When rock-salt InP (-1% biaxial strain parallel to (110)) is calculated with vdW-DF-C09, the softest optical mode frequency at q = 0 (negative if unstable) is 170.8 cm^-1.

When NiPt2Fe (P4/mmm) (uniaxial strain ε = -1.5% along [001]) is calculated with DFT (PBEsol), the softest optical mode frequency at q = 0 (negative if unstable) is 108.6 cm^-1.

When SnScTe (P4/nmm) (-0.5% biaxial strain parallel to (001)) is calculated with DFT (r2SCAN), the softest optical mode frequency at q = 0 (negative if unstable) is 34.92 cm^-1.

When Ag2KSbSe4 (I-42m) (-0.5% biaxial strain parallel to (100)) is calculated with MACE-MPA-0 (machine-learned potential), the softest optical mode frequency at q = 0 (negative if unstable) is 24.82 cm^-1.

We ran SG4 on NiSn (P63/mmc) and found that its softest optical mode frequency at q = 0 (negative if unstable) is 141.6 cm^-1.

When Ga2AgGe (P4/mmm) is calculated with DFT (r2SCAN) (remark: doubtful: it relaxed to a cell whose proportions differ from the given one's by over 8%), the softest optical mode frequency at q = 0 (negative if unstable) is -46.45 cm^-1.

We ran WC on Mg4Co (I4/m) and found that its softest optical mode frequency at q = 0 (negative if unstable) is 160.8 cm^-1.

When Mg2Hg2Sr3P4 (P-3m1) is calculated with DFT (PBEsol), the softest optical mode frequency at q = 0 (negative if unstable) is 45.03 cm^-1.

When SrPt3Cu2 (P6/mmm) is calculated with PET-OMat-S (machine-learned potential), the softest optical mode frequency at q = 0 (negative if unstable) is 69.25 cm^-1.

We ran DFT (r2SCAN) on GaInLi2Se4 (I-4) and found that its softest optical mode frequency at q = 0 (negative if unstable) is 69.70 cm^-1.

We ran rVV10 on TiHf2SSe5 (P3m1) and found that its softest optical mode frequency at q = 0 (negative if unstable) is 19.10 cm^-1.

When Zn2Pt3V (P4/mmm) is calculated with HSEsol, the softest optical mode frequency at q = 0 (negative if unstable) is 60.37 cm^-1.

We ran PET-MAD-S 1.6 (machine-learned potential) on Cs2RbWF6 (Fm-3m) and found that its softest optical mode frequency at q = 0 (negative if unstable) is -73.43 cm^-1.

We ran hybrid DFT (HSE06) on Ga2AgZr (P4/mmm) and found that its softest optical mode frequency at q = 0 (negative if unstable) is 93.28 cm^-1.

When ScCs2O6Cl (Fm-3m) is calculated with MACE-MPA-0 (machine-learned potential), the softest optical mode frequency at q = 0 (negative if unstable) is -522.1 cm^-1.

When Rb2GeF2Cl4 (C2/m) is calculated with PET-MAD-S 1.6 (machine-learned potential), the softest optical mode frequency at q = 0 (negative if unstable) is -29.20 cm^-1.